## Sb2Te3 (I4_1md, no. 109), on the lattice of In2Te3
DFT-PBEsol results
remark: doubtful: the gap is so narrow that the bands may be crossed or inverted
computed band gap E_g: 0.09 eV
experimental value: unstrained Sb2Te3 (tetradymite, R-3m): band gap 0.3 eV (298 K)

## GaAl2P3 (Immm, no. 71)
DFT-PBEsol results
atomic volume: 16.2 Å³/atom

## FeIr2Zn (P4/mmm), +2% biaxial strain in the (001) plane
PBEsol+DMFT results
long-time d-shell moment in the paramagnet (maximum over sites): 1.640 Bohr magnetons
maximum instantaneous local moment of a d shell: 2.295 Bohr magnetons
mass enhancement m*/m: 2.972

## Zn12RbCs2As9 (Cmmm, no. 65)
PET-MAD-S 1.6 (machine-learned potential) results
heat of formation: -0.41 eV atom⁻¹

## Zn6STe5 (P3m1, no. 156), +3% biaxial strain in the (10-10) plane
hybrid DFT (HSE06) results
computed band gap E_g: 1.18 eV

## Hg5SnS3TeSe2 (Cm, no. 8)
PET-OMat-S (machine-learned potential) results
atomic volume: 26.7 Å³/atom

## GaAg2Ca3 (P4/mmm, no. 123), -2% biaxial strain in the (100) plane
DFT (r2SCAN) results
atomic volume: 24.2 Å³/atom

## Mg2CuGaSe4 (Aem2)
LAK results
remark: doubtful: it includes the strain energy of another functional's geometry
E − E(I-42m ordering): 12.38 meV atom⁻¹

## VMnIrRh (Pmmm), +3% biaxial strain in the (001) plane
v2-sregTM results
remark: doubtful
average DOS within approximately ±0.2 eV of the Fermi level: 0.867 states/eV per atom
average electron speed at the Fermi level: 3.908 10⁵ m/s
spin polarisation in the vicinity of the Fermi level: -33.48 %
largest local spin magnetic moment μ_spin: 2.520 Bohr magnetons

## brookite TiO2, +1.12% shear strain between [001] and [010]
DFT (r2SCAN) results
elastic strain energy: 0.415 meV atom⁻¹
shear stress: 1.113 GPa

## ordered Mg0.25Cd0.5Hg0.25Te (P3m1, no. 156), P3m1 order with 30% unlike pairs
DFT-PBEsol results
energy measured from that of the P3m1 ordering with an unlike-pair fraction of 20%: -0.481 meV atom⁻¹

## Al5Co4Mo (P4/mmm, no. 123), -2% biaxial strain in the (100) plane
MACE-MPA-0 (machine-learned potential) results
elastic strain energy: 7.439 meV atom⁻¹
mean in-plane stress σ_∥ (positive = tensile): -4.817 GPa

## C7H6N4Se (P-1, no. 2)
HSE06+D3(BJ) results
remark: doubtful
CBM effective mass: 4.40 m_0

## ordered In0.5Al0.25Ga0.25S (P1, no. 1)
DFT-PBEsol results
atomic volume: 23.5 Å³/atom

## ordered Mg0.5Zn0.5Se (P4/mmm, no. 123)
WC results
remark: without LO-TO splitting
maximum zone-center phonon frequency (no LO-TO splitting): 240 cm⁻¹

## Si5Ge6C (P3m1, no. 156)
PET-OMAD-S (machine-learned potential) results
lowest optical phonon frequency at Γ (imaginary shown as negative): 46.80 cm⁻¹

## Sr2SbTaO6 (C2/m, no. 12), at 6 GPa
DFT (r2SCAN) results
atomic volume: 13.8 Å³/atom

## Ba2PbS3 (P-3m1)
hybrid DFT (HSE06) results
computed band gap E_g: 2.83 eV

## ordered FeW0.5Mo0.5S4 (Imm2, no. 44)
rev-vdW-DF2 results
heat of formation: -0.72 eV atom⁻¹

## Cs3TaSe4 (I-42m)
DFT (LDA) results
atomic volume: 46.4 Å³/atom

## C3H3IN2O3 (P21/m), at 3 GPa
r²SCANh results
computed minimum direct band gap: 3.267 eV

## Sn4CGe3 (P3m1, no. 156)
r²SCAN+rVV10+SOC results
remark: doubtful: it includes the strain energy of another functional's geometry
heat of formation: 0.44 eV atom⁻¹

## GeSi13 (Cm, no. 8), +1.6% uniaxial strain along [010]
DFT (r2SCAN) results
hole conductivity effective mass (directional harmonic mean): 0.226 m_0
elastic strain energy: 2.722 meV atom⁻¹
uniaxial stress σ (positive in tension): 2.677 GPa

## CaLaMg4Cu4 (P-1)
DFT (r2SCAN) results
remark: doubtful: it includes the strain energy of another functional's geometry
heat of formation: -0.12 eV atom⁻¹